Calculated properties

tetragonal Y₂Ni₃PtAs₄ [P4̄m2, No. 115] was studied in DFT-r2SCAN, where its yttrium electric field gradient (Vzz) equals -1.30 ×10²¹ V/m² and its asymmetry parameter η of the Y EFG tensor equals 0.44.
GeSeS [Pmm2] was studied in r2SCAN+rVV10, where its germanium electric field gradient (Vzz) equals -0.52 ×10²¹ V/m², its asymmetry parameter η of the Ge EFG tensor equals 0.45, its magnitude of CQ(Ge) equals 2.49 MHz, its maximum germanium nuclear quadrupole resonance (NQR) frequency equals 0.408 MHz, its selenium electric field gradient (Vzz) equals -49.2 ×10²¹ V/m² and its asymmetry parameter η of the Se EFG tensor equals 0.33.
trigonal CsPbScF₆ [P312, No. 149] was studied in DFT-r2SCAN, where its scandium electric field gradient (Vzz) equals 0.84 ×10²¹ V/m², its asymmetry parameter η of the Sc EFG tensor equals 0.00, its magnitude of CQ(Sc) equals 4.45 MHz, its maximum scandium nuclear quadrupole resonance (NQR) frequency equals 0.953 MHz, its fluorine electric field gradient (Vzz) equals 2.48 ×10²¹ V/m² and its asymmetry parameter η of the F EFG tensor equals 0.73.
CoO2 [Pbcn] was studied in r2SCAN+U, where its cobalt electric field gradient (Vzz) equals -1.79 ×10²¹ V/m², its asymmetry parameter η of the Co EFG tensor equals 0.94, its magnitude of CQ(Co) equals 18.2 MHz, its maximum cobalt nuclear quadrupole resonance (NQR) frequency equals 3.53 MHz, its oxygen electric field gradient (Vzz) equals 2.93 ×10²¹ V/m² and its asymmetry parameter η of the O EFG tensor equals 0.74.
monoclinic TlV₃S₅ [C2/m, No. 12] was studied in DFT-r2SCAN, where its thallium electric field gradient (Vzz) equals -6.59 ×10²¹ V/m² and its asymmetry parameter η of the Tl EFG tensor equals 0.90.
Within r2SCAN+rVV10, C18H12CoN2S2 [P21/c] is found to have a nitrogen electric field gradient (Vzz) of -6.58 ×10²¹ V/m², an asymmetry parameter η of the N EFG tensor of 0.10, a magnitude of CQ(N) of 3.25 MHz, a maximum nitrogen nuclear quadrupole resonance (NQR) frequency of 2.52 MHz, a cobalt electric field gradient (Vzz) of -15.8 ×10²¹ V/m² and an asymmetry parameter η of the Co EFG tensor of 0.61.
orthorhombic Rb₃TaTe₂Se₂ [Fmm2, No. 42] was studied in r2SCAN+rVV10, where its tantalum electric field gradient (Vzz) equals -4.00 ×10²¹ V/m², its asymmetry parameter η of the Ta EFG tensor equals 0.28, its magnitude of CQ(Ta) equals 307 MHz, its maximum tantalum nuclear quadrupole resonance (NQR) frequency equals 65.2 MHz, its tellurium electric field gradient (Vzz) equals -7.64 ×10²¹ V/m² and its asymmetry parameter η of the Te EFG tensor equals 0.89.
NdPt4Ge12 [Im-3] was studied in DFT-r2SCAN, where its neodymium electric field gradient (Vzz) equals 0.00 ×10²¹ V/m², its germanium electric field gradient (Vzz) equals 5.25 ×10²¹ V/m², its asymmetry parameter η of the Ge EFG tensor equals 0.11, its magnitude of CQ(Ge) equals 24.9 MHz and its maximum germanium nuclear quadrupole resonance (NQR) frequency equals 4.14 MHz.
tetragonal HfSnBi [P4/nmm, No. 129] was studied in r2SCAN+rVV10, where its hafnium electric field gradient (Vzz) equals -6.97 ×10²¹ V/m², its asymmetry parameter η of the Hf EFG tensor equals 0.00, its magnitude of CQ(Hf) equals 568 MHz, its maximum hafnium nuclear quadrupole resonance (NQR) frequency equals 122 MHz, its tin electric field gradient (Vzz) equals -21.4 ×10²¹ V/m² and its asymmetry parameter η of the Sn EFG tensor equals 0.00.
Within r2SCAN+rVV10, tetragonal Tl₄SeCl₂ [I4̄2d, No. 122] is found to have a thallium electric field gradient (Vzz) of -14.0 ×10²¹ V/m², an asymmetry parameter η of the Tl EFG tensor of 0.24, a selenium electric field gradient (Vzz) of -3.22 ×10²¹ V/m², an asymmetry parameter η of the Se EFG tensor of 0.00, a chlorine electric field gradient (Vzz) of 1.20 ×10²¹ V/m² and an asymmetry parameter η of the Cl EFG tensor of 0.67.
Within r2SCAN+rVV10, orthorhombic TlLuMnSe₃ [Cmcm, No. 63] is found to have a thallium electric field gradient (Vzz) of 2.87 ×10²¹ V/m², an asymmetry parameter η of the Tl EFG tensor of 0.57, a lutetium electric field gradient (Vzz) of 8.70 ×10²¹ V/m², an asymmetry parameter η of the Lu EFG tensor of 0.24, a magnitude of CQ(Lu) of 734 MHz and a maximum lutetium nuclear quadrupole resonance (NQR) frequency of 156 MHz.
cubic ScNi₄Ir [F4̄3m, No. 216] was studied in DFT-r2SCAN, where its scandium electric field gradient (Vzz) equals 0.00 ×10²¹ V/m², its nickel electric field gradient (Vzz) equals 1.29 ×10²¹ V/m², its asymmetry parameter η of the Ni EFG tensor equals 0.00, its magnitude of CQ(Ni) equals 5.04 MHz, its maximum nickel nuclear quadrupole resonance (NQR) frequency equals 2.52 MHz and its iridium electric field gradient (Vzz) equals 0.00 ×10²¹ V/m².
Within DFT-r2SCAN, Hf2ZrCoCu2Al3 [Amm2] is found to have a copper electric field gradient (Vzz) of -4.00 ×10²¹ V/m², an asymmetry parameter η of the Cu EFG tensor of 0.22, a magnitude of CQ(Cu) of 21.3 MHz and a maximum copper nuclear quadrupole resonance (NQR) frequency of 10.7 MHz.
orthorhombic Fr₂(NO₂)(NO₃) [Ima2, No. 46] was studied in DFT-r2SCAN, where its francium electric field gradient (Vzz) equals -5.07 ×10²¹ V/m² and its asymmetry parameter η of the Fr EFG tensor equals 0.27.
Y3Pd3In2Sn [Amm2] was studied in DFT-r2SCAN, where its indium electric field gradient (Vzz) equals -7.83 ×10²¹ V/m², its asymmetry parameter η of the In EFG tensor equals 0.13, its magnitude of CQ(In) equals 146 MHz, its maximum indium nuclear quadrupole resonance (NQR) frequency equals 24.3 MHz, its tin electric field gradient (Vzz) equals -9.10 ×10²¹ V/m² and its asymmetry parameter η of the Sn EFG tensor equals 0.41.
Within DFT-r2SCAN, Ba3LaTa2O9 [P-3m1] is found to have a lanthanum electric field gradient (Vzz) of -14.6 ×10²¹ V/m², an asymmetry parameter η of the La EFG tensor of 0.00, a magnitude of CQ(La) of 72.6 MHz, a maximum lanthanum nuclear quadrupole resonance (NQR) frequency of 15.5 MHz, a tantalum electric field gradient (Vzz) of 3.60 ×10²¹ V/m² and an asymmetry parameter η of the Ta EFG tensor of 0.00.